Relaxed structures from a DFT study of an N vacancy near the interface of SiO2 on the polar faces of Al0.25Ga0.75N

They can include metastable forms and reference structures, such as a clean host or a free molecule. Learned potentials proposed many of the starting structures, and made any amorphous part.

A reaction's end (Al20Ga59H8N74O73Si33, charge +1), relaxed in r2SCAN under constraints:
267
Lattice="11.4786 0 0 -0.4415 11.4701 0 0.8757 -0.6175 24.9292" pbc="T T T"
N 2.271 8.828 0.407
N 8.489 7.168 0.479
N 5.427 7.916 0.647
N 4.623 11.05 0.578
N 9.405 4.157 0.681
N 6.239 4.897 0.739
N 3.287 5.721 0.719
N 0.149 6.442 0.693
N 1.857 0.405 0.835
N 7.238 1.941 0.822
N 1.033 3.39 0.845
N 10.751 9.556 0.838
N 7.813 10.301 0.82
N 10.374 1.125 0.915
N 4.135 2.723 0.918
Ga 4.068 9.249 1.102
Ga 6.851 0.109 1.206
Ga 3.713 0.882 1.174
Ga 8.03 5.403 1.249
Ga 10.284 7.706 1.226
Ga 11.154 4.697 1.334
Ga 1.904 7.021 1.256
Ga 7.217 8.505 1.29
Al 1.044 10.06 1.267
Ga 9.026 2.396 1.397
Ga 2.78 3.98 1.426
Al 5.015 6.17 1.366
Al 9.495 10.851 1.434
Al 0.59 1.653 1.45
Ga 5.911 3.177 1.49
N 4.077 9.19 3.125
N 6.817 0.126 3.197
N 3.712 0.872 3.222
N 8.034 5.456 3.242
N 10.269 7.724 3.21
N 1.1 9.985 3.189
N 0.637 1.64 3.316
N 8.985 2.409 3.344
N 11.174 4.689 3.282
N 5.004 6.221 3.274
N 1.967 7.008 3.251
N 7.147 8.496 3.252
N 9.448 10.8 3.31
N 5.912 3.209 3.403
N 2.814 3.989 3.36
Ga 4.584 11.017 3.389
Ga 1.955 0.322 3.882
Ga 10.335 1.129 3.933
Ga 7.218 1.889 3.946
Ga 1.034 3.433 3.948
Ga 9.396 4.218 3.922
Al 6.32 4.981 3.919
Al 3.259 5.743 3.908
Ga 0.157 6.481 3.873
Ga 8.51 7.23 3.894
Al 5.414 7.983 3.855
Al 2.368 8.756 3.859
Ga 10.781 9.501 3.863
Ga 7.666 10.29 3.895
Ga 4.131 2.651 3.952
H 5.572 10.037 4.834
H 5.117 10.504 5.287
N 1.981 0.337 5.825
N 6.327 4.979 5.817
N 3.232 5.748 5.813
N 0.18 6.456 5.848
N 5.389 8.033 5.798
N 2.401 8.738 5.798
N 10.778 9.518 5.813
N 10.338 1.118 5.868
N 7.206 1.858 5.89
N 4.127 2.621 5.888
N 1 3.444 5.879
N 9.447 4.229 5.871
N 8.514 7.265 5.851
N 7.606 10.341 5.88
Al 1.917 6.965 6.426
Ga 3.812 0.748 6.498
Ga 0.651 1.62 6.483
Ga 9.014 2.419 6.463
Ga 5.894 3.194 6.497
Ga 2.789 3.937 6.465
Al 11.191 4.7 6.46
Ga 8.082 5.473 6.526
Ga 5.006 6.228 6.523
Ga 10.303 7.75 6.471
Ga 7.171 8.517 6.52
Ga 1.058 10.046 6.468
Ga 9.448 10.79 6.461
Al 6.875 0.174 6.59
Al 4.072 9.145 6.554
N 11.192 4.672 8.343
N 1.935 6.967 8.323
N 6.778 0.115 8.436
N 0.66 1.576 8.424
N 8.984 2.388 8.38
N 2.819 3.921 8.399
N 10.284 7.777 8.417
N 4.176 9.227 8.417
N 1.074 10.097 8.432
N 9.445 10.77 8.394
N 3.679 0.89 8.467
N 5.873 3.23 8.45
N 8.041 5.449 8.476
N 5.063 6.248 8.514
N 7.135 8.487 8.479
Ga 10.32 1.106 8.992
Al 4.122 2.678 8.961
Ga 9.428 4.172 9.032
Ga 0.126 6.466 8.959
Ga 2.359 8.753 8.967
Ga 7.682 10.274 9.047
Al 1.967 0.374 9.072
Ga 7.222 1.938 9.068
Ga 1.04 3.392 9.05
Ga 3.272 5.686 9.053
Ga 8.525 7.242 9.123
Ga 10.785 9.542 9.1
Ga 4.558 11.057 9.066
Al 6.327 4.954 9.152
Al 5.435 8 9.193
N 4.097 2.735 10.796
N 10.309 1.121 10.893
N 9.442 4.105 10.939
N 0.161 6.492 10.879
N 2.363 8.683 10.89
N 2.003 0.392 11.02
N 7.265 1.923 11.005
N 1 3.31 10.993
N 3.207 5.724 11.036
N 7.707 10.291 10.953
N 4.543 11.025 11.044
N 6.325 4.935 11.108
N 8.545 7.247 11.061
N 10.838 9.584 11.096
Al 1.877 6.949 11.242
N 5.352 8.08 11.17
Ga 3.816 1.011 11.542
Ga 11.206 4.673 11.536
Ga 6.805 0.117 11.552
Al 0.56 1.541 11.581
Al 9.035 2.373 11.582
Ga 5.825 3.089 11.608
Ga 1.188 10.062 11.62
Ga 9.447 10.837 11.581
Ga 2.754 3.891 11.673
Ga 8.171 5.409 11.678
Ga 7.229 8.539 11.719
Al 3.951 9.34 11.689
Ga 4.981 6.212 11.822
Ga 10.34 7.744 11.763
O 5.069 1.962 13.042
O 2.675 9.774 13.123
O 11.723 0.939 13.193
H 2.797 3.781 13.191
O 6.959 -0.063 13.319
O 9.326 2.129 13.27
O 11.407 5.143 13.271
H 10.55 7.858 13.276
O 8.712 5.25 13.386
O 7.535 8.909 13.484
O 4.994 6.014 13.642
O 9.1 11.031 13.754
Si 10.311 1.077 13.984
Si 7.511 10.405 14.07
Si 10.101 5.234 14.203
O 3.273 7.692 14.581
Si 5.208 2.267 14.656
Si 3.013 9.277 14.69
O 6.392 3.403 14.763
O 4.414 10.026 14.914
Si 4.137 6.358 14.967
O 3.736 2.721 15.148
O 10.166 3.994 15.229
O 10.111 6.549 15.183
O 2.994 5.234 15.26
O 10.639 1.452 15.517
O 5.609 1.01 15.574
O 6.929 10.475 15.589
O 1.16 3.233 15.698
Si 2.694 3.747 15.836
O 1.903 9.54 15.831
O 7.76 5.59 15.887
Si 5.377 10.911 15.869
Si 11.075 2.951 16.031
Si 7.125 4.076 16.06
O 5.037 6.607 16.332
Si 8.954 6.667 16.291
O 8.644 8.266 16.52
O 10.93 9.653 16.644
O 8.133 3.01 16.744
O 5.915 4.284 17.124
Si 0.974 9.387 17.168
O 2.987 3.768 17.403
Si 9.482 9.39 17.351
O 4.869 10.566 17.355
O 10.621 3.064 17.593
O 8.631 10.747 17.634
Si 5.584 5.778 17.656
O 9.467 6.176 17.749
O 1.077 7.924 17.905
Si 9.062 2.968 18.085
O 1.442 10.527 18.244
O 6.915 6.288 18.483
O 4.386 5.646 18.723
Si 3.137 4.609 18.753
O 9.888 8.905 18.85
Si 5.374 -0.459 18.908
O 8.876 1.589 18.886
Si 8.421 5.781 18.924
Si 8.479 0.036 18.962
O 1.827 5.532 18.973
O 4.497 0.894 19.134
O 8.566 4.168 19.073
O 6.905 -0.083 19.162
Si 1.379 7.056 19.268
Si 1.686 -0.368 19.762
O 3.41 3.441 19.827
O 4.454 9.723 19.792
O 2.094 1.186 19.954
O 2.593 7.814 20.019
Si 3.578 1.858 20.081
Si 9.96 9.836 20.186
O 11.193 10.87 20.189
O 8.892 6.499 20.291
O 11.571 6.875 20.258
O 8.659 10.775 20.275
Si 3.265 9.11 20.708
O 2.155 10.282 20.818
Si 10.187 7.119 21.044
O 10.053 8.711 21.325
O 4.302 1.881 21.527
O 5.798 -0.252 22.049
O 3.637 8.666 22.24
Si 5.248 1.152 22.584
O 10.12 6.443 22.556
O 6.154 8.612 23.12
O 5.335 4.15 23.249
O 1.526 7.302 23.209
O 11.487 4.249 23.273
O 2.744 4.696 23.347
O 6.449 1.923 23.363
O 10.179 1.9 23.389
O 8.784 4.1 23.38
O 7.408 6.226 23.363
O 1.55 0.891 23.463
O 4.69 6.585 23.513
O 8.728 8.306 23.548
Si 2.661 8.377 23.517
Ga 6.027 10.348 23.459
O 8.204 -0.584 23.601
O 1.956 9.854 23.645
O 10.35 10.342 23.581
O 4.146 0.601 23.744
Ga 7.021 3.716 23.711
Ga 1.175 5.565 23.658
Si 8.965 6.718 23.658
Si 10.21 3.449 23.79
Si 4.196 5.064 23.842
Si 6.162 7.207 23.795
Ga 11.286 0.587 23.855
Si 2.695 -0.069 23.997
Si 8.892 9.829 23.974
H 8.09 1.344 24.725
H 1.939 2.767 24.748
H 11.57 9.032 24.746
H 5.119 2.196 24.836

A reaction's end (Al20Ga59H8N74O73Si33, charge +1), relaxed in r2SCAN under constraints:
267
Lattice="11.4786 0 0 -0.4415 11.4701 0 0.8757 -0.6175 24.9292" pbc="T T T"
N 2.269 8.825 0.4
N 8.493 7.16 0.479
N 5.436 7.905 0.629
N 4.619 11.045 0.571
N 9.4 4.146 0.683
N 6.243 4.889 0.736
N 3.286 5.723 0.714
N 0.148 6.436 0.692
N 1.847 0.403 0.825
N 7.227 1.915 0.846
N 1.028 3.386 0.844
N 10.749 9.553 0.843
N 7.803 10.301 0.829
N 10.369 1.12 0.92
N 4.132 2.738 0.896
Ga 3.706 0.896 1.143
Ga 4.075 9.234 1.082
Ga 6.831 0.087 1.242
Ga 8.031 5.397 1.249
Ga 10.286 7.702 1.227
Ga 11.149 4.692 1.334
Ga 1.903 7.02 1.252
Ga 7.22 8.496 1.284
Al 1.044 10.058 1.266
Ga 9.018 2.386 1.404
Ga 2.774 3.983 1.422
Al 5.017 6.165 1.358
Al 9.489 10.846 1.441
Al 0.585 1.649 1.451
Ga 5.906 3.172 1.489
N 4.103 9.158 3.088
N 3.703 0.908 3.165
N 8.037 5.45 3.241
N 1.965 7.007 3.248
N 10.274 7.723 3.211
N 7.156 8.483 3.244
N 1.107 9.986 3.19
N 6.775 0.088 3.263
N 0.628 1.64 3.318
N 11.168 4.685 3.283
N 5.007 6.215 3.268
N 9.435 10.794 3.316
N 8.97 2.396 3.351
N 5.911 3.207 3.402
N 2.807 3.996 3.356
Ga 4.538 11.004 3.376
Al 5.425 7.983 3.835
Ga 1.964 0.337 3.868
Ga 10.328 1.122 3.936
Ga 4.126 2.658 3.932
Ga 1.031 3.434 3.947
Ga 9.391 4.208 3.924
Al 6.322 4.98 3.915
Al 3.26 5.746 3.903
Ga 0.157 6.477 3.874
Ga 8.516 7.224 3.892
Al 2.379 8.748 3.86
Ga 10.783 9.502 3.864
Ga 7.651 10.267 3.913
Ga 7.202 1.878 3.965
H 3.257 10.527 4.751
H 3.823 10.782 5.266
N 2.011 0.351 5.831
N 6.331 4.992 5.814
N 3.235 5.758 5.811
N 8.519 7.268 5.85
N 5.402 8.066 5.765
N 2.403 8.716 5.82
N 10.782 9.527 5.815
N 10.341 1.117 5.871
N 7.199 1.855 5.903
N 4.132 2.653 5.878
N 1.002 3.446 5.88
N 9.444 4.223 5.873
N 0.179 6.453 5.85
N 7.586 10.337 5.877
Al 1.913 6.963 6.435
Ga 0.651 1.622 6.485
Ga 9.003 2.409 6.467
Ga 5.905 3.207 6.499
Ga 2.786 3.957 6.466
Al 11.186 4.698 6.461
Ga 8.088 5.479 6.525
Ga 5.009 6.242 6.511
Ga 10.307 7.755 6.469
Ga 7.175 8.525 6.512
Ga 1.065 10.048 6.471
Ga 9.433 10.793 6.459
Al 6.787 0.143 6.556
Ga 3.795 0.85 6.559
Al 4.097 9.134 6.558
N 11.191 4.674 8.345
N 1.932 6.967 8.331
N 6.772 0.119 8.427
N 0.66 1.581 8.427
N 8.983 2.392 8.384
N 2.819 3.928 8.4
N 10.285 7.782 8.416
N 4.175 9.232 8.418
N 1.075 10.106 8.435
N 9.442 10.774 8.392
N 3.679 0.908 8.498
N 5.872 3.24 8.452
N 8.043 5.455 8.475
N 5.064 6.259 8.505
N 7.134 8.492 8.474
Ga 10.317 1.11 8.992
Al 4.125 2.701 8.981
Ga 9.425 4.175 9.032
Ga 0.122 6.469 8.962
Ga 2.358 8.758 8.966
Ga 7.674 10.285 9.038
Al 1.961 0.379 9.086
Ga 7.219 1.934 9.06
Ga 1.038 3.398 9.053
Al 6.329 4.963 9.15
Ga 3.274 5.695 9.055
Ga 8.524 7.25 9.12
Ga 10.783 9.548 9.099
Ga 4.566 11.06 9.073
Al 5.437 8.007 9.195
N 4.096 2.748 10.81
N 10.309 1.126 10.893
N 9.44 4.11 10.94
N 0.159 6.496 10.882
N 2.362 8.69 10.89
N 7.705 10.298 10.947
N 2.003 0.399 11.028
N 7.262 1.928 11.002
N 1 3.316 10.996
N 3.208 5.731 11.037
N 4.541 11.031 11.048
N 6.325 4.943 11.107
N 8.544 7.254 11.058
N 10.838 9.59 11.095
Al 1.876 6.956 11.238
N 5.351 8.085 11.17
Ga 11.203 4.678 11.538
Ga 6.805 0.122 11.552
Ga 3.818 1.019 11.553
Al 0.558 1.547 11.585
Al 9.033 2.378 11.58
Ga 5.829 3.096 11.611
Ga 1.187 10.066 11.623
Ga 9.445 10.842 11.577
Ga 2.751 3.902 11.682
Ga 8.171 5.417 11.677
Ga 7.23 8.546 11.716
Al 3.949 9.345 11.691
Ga 4.982 6.218 11.825
Ga 10.338 7.75 11.763
O 5.069 1.963 13.046
O 2.675 9.776 13.126
O 11.721 0.947 13.196
H 2.788 3.797 13.2
O 6.958 -0.059 13.319
O 9.322 2.133 13.268
O 11.407 5.147 13.273
H 10.547 7.865 13.276
O 8.713 5.26 13.386
O 7.535 8.914 13.482
O 4.994 6.015 13.644
O 9.099 11.035 13.754
Si 10.307 1.082 13.984
Si 7.512 10.409 14.069
Si 10.1 5.239 14.204
O 3.278 7.696 14.584
Si 5.208 2.269 14.66
Si 3.014 9.28 14.692
O 6.393 3.405 14.764
O 4.413 10.033 14.914
Si 4.139 6.36 14.97
O 3.736 2.724 15.149
O 10.163 3.997 15.228
O 10.111 6.552 15.187
O 2.995 5.237 15.266
O 10.636 1.456 15.518
O 5.61 1.014 15.579
O 6.93 10.478 15.589
O 1.159 3.238 15.697
Si 2.693 3.75 15.838
O 1.904 9.541 15.833
O 7.761 5.59 15.889
Si 5.379 10.913 15.871
Si 11.074 2.955 16.03
Si 7.126 4.077 16.062
O 5.04 6.609 16.335
Si 8.955 6.668 16.294
O 8.643 8.266 16.525
O 10.93 9.651 16.645
O 8.133 3.01 16.746
O 5.916 4.285 17.126
Si 0.974 9.386 17.17
O 2.985 3.768 17.406
Si 9.484 9.39 17.355
O 4.874 10.565 17.357
O 10.622 3.069 17.593
O 8.632 10.746 17.636
Si 5.586 5.779 17.659
O 9.468 6.176 17.752
O 1.079 7.922 17.904
Si 9.064 2.969 18.086
O 1.44 10.525 18.247
O 6.917 6.288 18.486
O 4.386 5.646 18.724
Si 3.139 4.608 18.755
Si 5.377 -0.46 18.911
O 8.881 1.589 18.887
Si 8.422 5.781 18.927
O 9.891 8.906 18.853
Si 8.482 0.036 18.964
O 1.829 5.531 18.977
O 4.498 0.891 19.136
O 8.565 4.167 19.075
O 6.908 -0.08 19.164
Si 1.381 7.056 19.269
Si 1.688 -0.368 19.764
O 3.414 3.439 19.828
O 4.461 9.719 19.793
O 2.094 1.187 19.953
O 2.595 7.816 20.019
Si 3.579 1.856 20.082
Si 9.962 9.835 20.191
O 11.197 10.867 20.198
O 8.895 6.498 20.294
O 11.573 6.878 20.259
O 8.662 10.776 20.277
Si 3.27 9.11 20.709
O 2.163 10.286 20.818
Si 10.19 7.118 21.047
O 10.051 8.71 21.33
O 4.302 1.877 21.529
O 5.794 -0.26 22.05
O 3.637 8.663 22.241
Si 5.246 1.145 22.585
O 10.128 6.441 22.557
O 6.16 8.607 23.11
O 1.524 7.295 23.205
O 5.336 4.14 23.252
O 11.488 4.238 23.279
O 2.745 4.693 23.342
O 7.417 6.22 23.347
O 6.452 1.914 23.359
O 10.171 1.891 23.391
O 8.786 4.094 23.377
O 1.541 0.887 23.453
O 4.697 6.578 23.499
Si 2.655 8.373 23.513
Ga 6.033 10.342 23.458
O 8.733 8.301 23.561
O 1.947 9.848 23.637
O 10.351 10.333 23.594
O 7.767 10.883 23.59
O 4.139 0.594 23.742
Ga 7.025 3.706 23.708
Ga 1.175 5.558 23.657
Si 8.97 6.712 23.657
Si 10.208 3.439 23.792
Si 4.198 5.061 23.837
Si 6.17 7.199 23.78
Ga 11.281 0.581 23.859
Si 2.684 -0.075 23.99
Si 8.888 9.827 23.98
H 8.077 1.3 24.749
H 1.933 2.763 24.747
H 5.117 2.234 24.817
H 11.566 9.033 24.751

A reaction's end (Al20Ga59H8N74O73Si33, charge +1), relaxed in r2SCAN:
267
Lattice="11.4786 0 0 -0.4415 11.4701 0 0.8757 -0.6175 24.9292" pbc="T T T"
N 2.274 8.8 0.413
N 8.49 7.144 0.481
N 5.429 7.886 0.647
N 4.619 11.021 0.576
N 9.398 4.125 0.682
N 6.241 4.858 0.735
N 3.288 5.687 0.705
N 0.146 6.416 0.687
N 1.03 3.364 0.846
N 10.744 9.538 0.848
N 7.782 10.296 0.847
N 1.877 0.387 0.863
N 10.374 1.103 0.936
N 7.224 1.871 0.873
N 4.133 2.667 0.951
Ga 4.077 9.23 1.126
Ga 8.028 5.378 1.242
Ga 1.906 6.993 1.239
Ga 10.285 7.684 1.221
Ga 6.79 0.051 1.324
Ga 3.74 0.819 1.271
Ga 11.149 4.671 1.325
Al 5.016 6.137 1.35
Ga 7.216 8.483 1.286
Al 1.044 10.038 1.263
Ga 9.015 2.365 1.403
Ga 2.781 3.948 1.414
Al 9.48 10.83 1.442
Al 0.594 1.628 1.459
Ga 5.911 3.142 1.494
N 4.078 9.121 3.111
N 8.037 5.436 3.238
N 1.956 6.974 3.233
N 10.271 7.708 3.208
N 7.153 8.47 3.248
N 1.098 9.97 3.192
N 6.75 0.061 3.317
N 3.741 0.82 3.292
N 0.637 1.621 3.33
N 11.169 4.666 3.276
N 5.006 6.179 3.257
N 9.432 10.78 3.322
N 8.975 2.384 3.352
N 5.915 3.184 3.412
N 2.809 3.97 3.352
Ga 4.543 10.896 3.716
Al 5.424 7.94 3.822
Al 2.359 8.717 3.835
Ga 1.962 0.308 3.877
Ga 10.329 1.11 3.931
Ga 4.13 2.642 3.938
Ga 1.033 3.421 3.944
Ga 9.393 4.198 3.917
Al 6.326 4.958 3.91
Al 3.258 5.727 3.888
Ga 0.153 6.46 3.861
Ga 8.514 7.212 3.887
Ga 10.779 9.488 3.857
Ga 7.649 10.257 3.918
Ga 7.211 1.861 3.965
H 4.432 10.358 5.32
N 5.436 7.976 5.748
N 2.017 0.346 5.837
N 6.348 4.979 5.81
N 3.233 5.777 5.797
N 0.176 6.453 5.842
N 8.527 7.274 5.846
N 2.365 8.708 5.775
N 10.784 9.531 5.812
N 10.344 1.118 5.872
N 7.251 1.909 5.905
N 4.122 2.739 5.88
N 1.001 3.449 5.881
N 9.46 4.243 5.868
N 7.578 10.346 5.891
H 5.201 0.369 6.395
Al 1.903 6.97 6.414
Al 4.092 9.063 6.404
Ga 0.637 1.631 6.487
Ga 9.038 2.445 6.467
Ga 5.921 3.218 6.503
Ga 2.771 4.008 6.465
Al 11.192 4.71 6.459
Ga 8.095 5.486 6.519
Ga 5.023 6.214 6.501
Ga 10.31 7.757 6.463
Ga 7.173 8.518 6.505
Ga 1.07 10.042 6.465
Ga 9.445 10.791 6.461
Al 6.925 0.235 6.603
Ga 3.666 1.027 6.582
N 11.201 4.691 8.344
N 1.942 6.989 8.314
N 4.195 9.283 8.289
N 6.806 0.141 8.448
N 0.665 1.596 8.428
N 8.998 2.41 8.387
N 2.82 3.949 8.401
N 10.292 7.794 8.411
N 1.082 10.123 8.425
N 9.456 10.786 8.394
N 3.668 0.938 8.498
N 5.879 3.253 8.457
N 8.049 5.466 8.473
N 5.069 6.272 8.495
N 7.147 8.505 8.466
Ga 2.39 8.788 8.916
Ga 10.324 1.122 8.997
Al 4.13 2.731 8.992
Ga 9.437 4.194 9.035
Ga 3.28 5.717 9.046
Ga 0.133 6.488 8.956
Ga 7.694 10.289 9.044
Ga 4.576 11.085 9.037
Al 1.958 0.392 9.094
Ga 7.235 1.965 9.076
Ga 1.043 3.414 9.057
Ga 8.532 7.26 9.115
Al 5.437 8.037 9.144
Ga 10.796 9.557 9.097
Al 6.336 4.982 9.15
N 4.101 2.77 10.816
N 2.387 8.717 10.844
N 10.316 1.14 10.897
N 9.45 4.128 10.942
N 0.172 6.517 10.877
N 7.72 10.31 10.949
N 2.009 0.416 11.031
N 7.27 1.949 11.012
N 1.006 3.331 11
N 3.214 5.752 11.026
N 4.548 11.05 11.016
N 6.33 4.961 11.107
N 8.553 7.267 11.053
N 5.354 8.109 11.133
N 10.851 9.603 11.093
Al 1.891 6.987 11.208
Ga 6.813 0.135 11.54
Ga 3.827 1.037 11.549
Ga 11.213 4.699 11.538
Al 0.563 1.562 11.592
Al 9.042 2.396 11.586
Ga 5.834 3.115 11.62
Ga 1.203 10.076 11.612
Ga 9.457 10.855 11.584
Ga 2.755 3.927 11.683
Ga 8.177 5.433 11.676
Ga 7.233 8.558 11.701
Al 3.96 9.364 11.666
Ga 4.986 6.242 11.81
Ga 10.346 7.764 11.761
O 5.066 1.963 13.043
O 2.667 9.767 13.107
O 11.718 0.952 13.199
H 2.799 3.829 13.2
O 6.947 -0.06 13.307
O 9.323 2.142 13.273
O 11.402 5.166 13.273
H 10.545 7.879 13.275
O 8.707 5.264 13.386
O 7.527 8.917 13.471
O 4.989 6.047 13.63
O 9.092 11.043 13.75
Si 10.304 1.088 13.988
Si 7.502 10.412 14.06
Si 10.095 5.249 14.204
O 3.266 7.705 14.594
Si 5.201 2.272 14.658
Si 3.001 9.288 14.686
O 6.382 3.413 14.757
O 4.394 10.054 14.9
Si 4.136 6.371 14.965
O 3.726 2.722 15.144
O 10.161 4.005 15.225
O 10.102 6.562 15.185
O 3 5.239 15.255
O 10.632 1.463 15.52
O 5.611 1.02 15.578
O 6.917 10.477 15.578
O 1.154 3.247 15.692
Si 2.689 3.754 15.834
O 1.889 9.554 15.825
O 7.752 5.597 15.883
Si 5.368 10.917 15.866
Si 11.069 2.964 16.03
Si 7.118 4.083 16.057
O 5.036 6.613 16.331
Si 8.944 6.674 16.293
O 8.633 8.272 16.523
O 10.92 9.657 16.645
O 8.127 3.017 16.737
O 5.907 4.288 17.12
Si 0.965 9.392 17.169
O 4.865 10.56 17.349
O 2.979 3.773 17.401
Si 9.473 9.395 17.354
O 10.614 3.078 17.591
O 8.617 10.75 17.63
Si 5.576 5.782 17.656
O 9.458 6.18 17.749
O 1.072 7.926 17.901
Si 9.054 2.974 18.08
O 1.43 10.528 18.251
O 6.907 6.291 18.483
O 4.377 5.646 18.721
Si 3.128 4.608 18.755
Si 5.364 -0.46 18.904
O 8.869 1.593 18.877
Si 8.412 5.784 18.925
O 9.88 8.912 18.853
Si 8.468 0.04 18.959
O 1.818 5.533 18.973
O 4.481 0.89 19.116
O 8.553 4.171 19.069
O 6.893 -0.074 19.157
Si 1.373 7.06 19.267
Si 1.68 -0.372 19.773
O 3.399 3.436 19.824
O 4.445 9.723 19.789
O 2.092 1.18 19.97
O 2.591 7.813 20.014
Si 3.578 1.853 20.08
Si 9.948 9.84 20.192
O 11.187 10.868 20.202
O 8.886 6.5 20.291
O 11.564 6.887 20.257
O 8.65 10.783 20.271
Si 3.262 9.105 20.713
O 2.147 10.273 20.825
Si 10.179 7.122 21.047
O 10.032 8.713 21.331
O 4.329 1.875 21.511
O 5.793 -0.277 22.061
O 3.632 8.652 22.241
Si 5.247 1.132 22.585
O 10.116 6.439 22.555
O 6.151 8.602 23.133
O 5.343 4.133 23.233
O 1.528 7.287 23.213
O 11.481 4.231 23.277
O 2.745 4.679 23.331
O 6.448 1.894 23.377
O 10.184 1.873 23.393
O 8.782 4.071 23.375
O 7.411 6.214 23.359
O 1.55 0.868 23.5
O 4.691 6.566 23.509
Si 2.666 8.358 23.525
Ga 6.025 10.341 23.487
O 8.728 8.297 23.579
O 10.346 10.316 23.626
O 7.765 10.879 23.576
O 4.139 0.604 23.735
Ga 7.021 3.678 23.709
Ga 1.175 5.546 23.651
Si 8.963 6.708 23.661
O 1.97 9.839 23.674
Si 10.206 3.423 23.789
Si 4.2 5.041 23.826
Si 6.161 7.192 23.796
Ga 11.286 0.562 23.875
Si 2.712 -0.082 24.024
Si 8.871 9.826 23.997
H 1.932 2.729 24.749
H 8.065 1.23 24.776
H 11.557 9.022 24.756
H 5.11 2.099 24.866
